Calculations on SiGe5N8 (space group Pm) (-0.75% biaxial strain in the (010) plane) with r2SCAN meta-GGA yield an effective mass of electrons of 0.30 m_e.
With r2SCAN meta-GGA, we obtain for orthorhombic TiPtSiGe (space group Pmn2₁) (uniaxial [100] strain of +2%) a strain energy Es of 2.599 meV/atom and a σ_uniaxial (tensile > 0) of 2.709 GPa.
With SCAN, we obtain for TaAs (space group Fm-3m) (remark: doubtful: it includes the strain energy of another functional's geometry) a ΔE relative to I41md of 629.6 meV/atom.
Calculations on TlLaTa2O7 (space group P4/mmm) with SevenNet-l3i5 (machine-learned potential) yield an elastic constant C11 of 237.8 GPa, an elastic constant C12 of 14.18 GPa, an elastic constant C13 of 49.52 GPa, an elastic constant C33 of 106.2 GPa and an elastic constant C44 of -17.14 GPa.
Calculations on cubic LiCuZr₄S₈ (space group F4̄3m) with SevenNet-l3i5 (machine-learned potential) yield a lowest zone-centre optic mode frequency (negative when imaginary) of 60.88 1/cm.
Calculations on FeNi21InSi6 (space group F-43m) with DFT (PBE) yield a max. atomic spin moment ms of 3.220 μ_B.
Calculations on trigonal ordered W₀.₅Mo₀.₅Al₅ (space group P312) (at 4 gigapascals) with RPBE+SOC yield a V/N of 15 Å³ per atom.
Calculations on monoclinic Sr₃Fe₂MoO₉ (space group C2/m) with r2SCAN meta-GGA yield a net spin moment of 0.3 μB per atom.
With LDA+U, we obtain for trigonal AuAlO₂ (space group P3m1) an average vF of 1.445 10⁵ m/s.
Calculations on rhombohedral Ta₆Co₆Ni (space group R3̄m) with DFT (PBE) yield a formation enthalpy of -0.3 eV/atom.
With DFT (PBEsol), we obtain for trigonal Cu₂GaAlO₄ (space group P3̄m1) (same cell size and shape as Cu₂InAlO₄) an effective mass of electrons of 0.48 m_e.
Calculations on hexagonal VC₂ (space group P6/mmm) (same cell size and shape as VB₂) with DFT (PBE) yield an avg. NN distance rNN of 1.920 Å and an average C-site bond length (3 nearest neighbors) of 1.730 Å.
Calculations on a 2D sheet of TiSnTeSSe₂ with HSE06 hybrid DFT (remark: doubtful: the step to a band edge, which was taken from another method's bands, may not hold here) yield a calculated lowest direct bandgap of 0.523 eV.
Calculations on K4As3 (space group Cmcm) with r2SCAN meta-GGA (remark: doubtful: it includes the strain energy of another functional's geometry) yield a formation enthalpy of -0.6 eV/atom.
With r2SCAN meta-GGA, we obtain for ZrSiC2 (space group R3m) (+1.5% uniaxial strain along [0001]) a lowest zone-centre optic mode frequency (negative when imaginary) of 143.1 1/cm, an average high-frequency dielectric constant of 12.57 and a directionally averaged long-wavelength refractive index of 3.545.
With DFT (PBEsol), we obtain for trigonal ScYAlN₃ (space group P3m1) a V/N of 11 Å³ per atom.
Calculations on trigonal Zr₂GeSiO₈ (space group P3) (uniaxially strained by +1.5% along [112̄0], zero transverse strain) with HSE06@PBE yield a calculated lowest direct bandgap of 6.288 eV.
Calculations on tetragonal Cu₆PtNi (space group P4/mmm) with vdW-DF-cx yield a V/N of 12 Å³ per atom.
With HSE06@PBE, we obtain for hexagonal LaH₂F (space group P6/mmm) (uniaxial [112̄0] strain of -1%) a calculated lowest direct bandgap of 3.261 eV.
Calculations on CuCrO2 (space group C2/m) (+1% biaxial strain in the (001) plane, other dimensions held) with DFT (PBEsol) (remark: doubtful) yield a harmonic average of the effective mass of holes over crystal directions of 2.689 m_e.
With DFT (PBEsol), we obtain for hexagonal molybdenum phosphide (MoP) (space group P6₃/mmc) a formation enthalpy of -0.7 eV/atom.
With DFT (PBEsol), we obtain for tetragonal PbSc₂ZrO₆ (space group P4/mmm) a formation enthalpy of -2.6 eV/atom.
With vdW-DF-cx, we obtain for monoclinic ordered Bi₂Se₀.₅S₂.₅ (space group P2₁/m) an effective mass of electrons of 0.29 m_e.
Calculations on hexagonal BaAg₅ (space group P6/mmm) with DFT (PBE) yield a formation enthalpy of -0.1 eV/atom.
Calculations on orthorhombic HfTiW₂Mo₂ (space group Imm2) (+2% biaxial strain parallel to (001)) with DFT (PBEsol) yield a distance from W to its farthest first-shell neighbor of 2.704 Å and a strain along the (001) plane normal of -2.201 %.
With r2SCAN meta-GGA, we obtain for rhombohedral AgFeOS (space group R3m) a density of electronic states g(E) within roughly 0.2 eV on either side of the Fermi level of 0.692 states/eV per atom, an average vF of 2.582 10⁵ m/s, a near-EF spin polarization of -12.59 % and a max. atomic spin moment ms of 3.409 μ_B.
With DFT (PBEsol), we obtain for cubic Cs₂HgTe (space group Fm3̄m) a ν_VRH of 0.286, a polycrystalline longitudinal sound velocity of 1.995 km s⁻¹, a shear sound speed (polycrystalline) of 1.092 km s⁻¹ and an elastic-constant Debye temperature TD of 103.8 K.
Calculations on trigonal InAl₅Sb₆ (space group P3m1) with r2SCAN meta-GGA yield a calculated E_gap of 1.0 eV.
With DFT (PBEsol), we obtain for a 2D sheet of MnFeSSe (in-plane uniaxial ε = -1.2%, ⊥ shortest lattice translation) (remark: doubtful) a density of electronic states g(E) within roughly 0.2 eV on either side of the Fermi level of 0.534 states/eV per atom, a near-EF spin polarization of -23.17 %, a max. atomic spin moment ms of 2.223 μ_B, a strain energy Es of 0.335 meV/atom and a 2D uniaxial stress σ (positive in tension) of -0.320 N/m.
Calculations on monoclinic Ta₅NbV₂C₈ (space group P2/m) (uniaxial [100] strain of +1.5%) with DFT (PBE) yield a density of electronic states g(E) within roughly 0.4 eV on either side of the Fermi level of 0.398 states/eV per atom, a strain energy Es of 3.724 meV/atom and a σ_uniaxial (tensile > 0) of 7.406 GPa.
Calculations on tetragonal MnFe₅Ni₆ (space group P4/mmm) with MEAM (force field) yield an elastic constant C44 of 78.57 GPa.
Calculations on trigonal Ba₃ZrSn₂O₉ (space group P3̄m1) with PBE0 yield a calculated E_gap of 4.8 eV.